NZr (Fm3̄m), interstitial copper diffusion by DFT (r2SCAN) -> net Bader charge of the Cu atom in the transition state 0.19 e, local magnetic moment on Cu in the transition state 0.0 μB, relaxation volume ΔV_rel at the transition state 18.0 Å^3, shortest Cu-N interatomic distance at the saddle point 1.82 Å, shortest Cu-Zr interatomic distance at the saddle point 2.19 Å